Calculated properties

* Mg$_{3}$VS$_{4}$ in Cmmm, no. 65: r²SCAN heat of formation -1.55 eV/atom
* CsCl-type LaIn in Pm-3m: r²SCAN heat of formation -0.64 eV/atom
* Ca$_{3}$Sc$_{8}$ThO$_{16}$ in P2$_{1}$, no. 4, treated as non-magnetic: r²SCAN heat of formation -3.63 eV/atom
* MoPt$_{3}$ in C2/m, no. 12: r²SCAN heat of formation -0.32 eV/atom
* Li$_{2}$MgGeSe$_{4}$ in Pmn2$_{1}$, no. 31: r2SCAN+rVV10 heat of formation -1.04 eV/atom
* K$_{2}$CaSnCl$_{6}$ in P2$_{1}$/c, no. 14: r2SCAN+rVV10 heat of formation -2.13 eV/atom
* Sc$_{5}$Ta$_{3}$N$_{10}$ in C2/m, no. 12: r²SCAN heat of formation -1.68 eV/atom
* CoVO$_{4}$ in C2/m, no. 12: r2SCAN+U heat of formation -1.81 eV/atom
* TiMoSe in P4/nmm, no. 129: rev-vdW-DF2 heat of formation -0.72 eV/atom
* Mg$_{2}$CdSb$_{2}$ in Ibca, no. 73: r²SCAN heat of formation -0.36 eV/atom
* GaTh$_{2}$Hf$_{3}$N$_{3}$ in Cmcm, no. 63: r²SCAN heat of formation -1.37 eV/atom
* CsMgAlS3 in C2221: r2SCAN+rVV10 heat of formation -1.46 eV/atom
* ordered Hf$_{0.75}$Zr$_{0.25}$O$_{2}$ in P$\bar{4}$2m, no. 111: r²SCAN heat of formation -3.77 eV/atom
* LiTiPt2 in Fm-3m: GGA-PBEsol heat of formation -0.80 eV/atom
* MnFe$_{2}$Hg in P4/nmm, no. 129: r²SCAN heat of formation 0.09 eV/atom
* BaSrC4 in C2: r²SCAN heat of formation -0.11 eV/atom
* high-barium disilicate: r²SCAN heat of formation -3.17 eV/atom [experiment: BaSi2O5 (Pnma): formation enthalpy = -609 kcal/mol (298 K)]
* Ag$_{2}$CdSnSe$_{2}$S$_{2}$ in Pm, no. 6: r2SCAN+rVV10 heat of formation -0.38 eV/atom
* CaHf2MgO6 in No. 137: r²SCAN heat of formation -3.52 eV/atom
* LiFe$_{5}$As$_{4}$ in C2/m, no. 12: r²SCAN heat of formation -0.17 eV/atom
* K$_{4}$SnS$_{4}$ in P$\bar{4}$2$_{1}$c, no. 114: r2SCAN+rVV10 heat of formation -1.23 eV/atom
* TaW$_{3}$C$_{3}$ in Pm$\bar{3}$m, no. 221: r²SCAN heat of formation -0.07 eV/atom
* Sr$_{2}$VSbO$_{6}$ in Pna2$_{1}$, no. 33: HSE heat of formation -2.56 eV/atom
* Ba$_{4}$Fe$_{2}$Hf$_{2}$O$_{11}$ in P4/mmm, no. 123: r²SCAN heat of formation -2.99 eV/atom
* Pt2AuAl in Pmma: r²SCAN heat of formation -0.65 eV/atom
* KLaTiOF$_{6}$ in P2$_{1}$, no. 4: r²SCAN heat of formation -3.81 eV/atom
* ZrTaSi$_{2}$PS in P4/nmm, no. 129: r²SCAN heat of formation -0.94 eV/atom
* ZnIn$_{11}$N$_{12}$ in P31m, no. 157: r²SCAN heat of formation -0.03 eV/atom
* wurtzite BeS in P63mc: HSE06+D3 heat of formation -1.21 eV/atom [experiment: BeS (F-43m): formation enthalpy = -55.8 kcal/mol (298 K)]
* KLaIn$_{2}$Pb$_{2}$ in I4/mmm, no. 139: r2SCAN+rVV10 heat of formation -0.44 eV/atom
* Co$_{3}$Rh$_{4}$Ge in I4/mmm, no. 139: r²SCAN heat of formation -0.11 eV/atom
* Cu$_{2}$Cd$_{2}$Zn$_{5}$GeS$_{10}$ in C2, no. 5: r2SCAN+rVV10 heat of formation -0.76 eV/atom